| Crystal | Symmetry | Method | Volume per atom [Å3/atom] |
|---|---|---|---|
| cubic ZrIrCuGa | F-43m, No. 216 | MACE-MPA-0 (machine-learned potential) | 16 |
| monoclinic Al$_{2}$InGaN$_{4}$ | Cm, No. 8 | SevenNet-l3i5+D3(BJ) (machine-learned potential) | 12 |
| orthorhombic Gd$_{3}$Pd$_{3}$CdSn$_{2}$ | Amm2, No. 38 | PET-OMat-S (machine-learned potential) | 23 |
| FeSbTe | P21/c | PET-OMat-S (machine-learned potential) | 21 |
| tetragonal Nb$_{4}$NiPt | P4mm, No. 99 | HISS | 16 |
| Zr4Ir3Co | Pm | PBEsol | 17 |
| rhombohedral Rb$_{3}$K$_{2}$CuP$_{2}$ | R-3m, No. 166 | optB88-vdW | 31 |
| triclinic Pb$_{6}$TeSe$_{3}$Br$_{4}$ | P1, No. 1 | r2SCAN | 36 |
| tetragonal Ni$_{3}$Ga$_{2}$Al | P4/mmm, No. 123 | MACE-MPA-0 (machine-learned potential) | 12 |
| monoclinic Ba$_{3}$RuPd$_{4}$Au$_{4}$ | P2, No. 3 | r2SCAN | 21 |
| trigonal MgPb$_{2}$S$_{2}$Se | P3m1, No. 156 | HSE06 | 24 |
| rhombohedral CsRb$_{3}$Au$_{4}$ | R-3m, No. 166 | PET-OMat-S (machine-learned potential) | 38 |